With rev-vdW-DF2, we obtain for ring opening of adsorbed cyclo[C(CHC)CCCHCHCH] to CCHCHCHC(C)CHC* on Ru(10-11) (remark: this method missed its lab check; the barrier may be far too high, as the path may not begin at the reactant's lowest pose) a forward activation barrier from the adsorbed reactant of 1.23 eV.
Calculations on the reaction Si(CH3)3* → Si(CH3)2* + CH3* on Mo(110) with rev-vdW-DF2 (remark: this method missed its lab check) yield a forward activation barrier from the adsorbed reactant of 0.49 eV.
Calculations on the reaction CH2CCHCH* → CHCHCCH* + H* on Rh(111) with optB88-vdW//rev-vdW-DF2 (remark: the same calculation in rev-vdW-DF2 missed its lab check) yield a forward activation barrier from the adsorbed reactant of 0.61 eV.
With RPBE//rev-vdW-DF2, we obtain for the reaction Si(CH3)(OC(CF3)(CHC(CF3)(O)))* → hfac* + SiCH3* on Ir(111) (hfac: hexafluoroacetylacetonate) a forward activation barrier from the adsorbed reactant of 0.30 eV.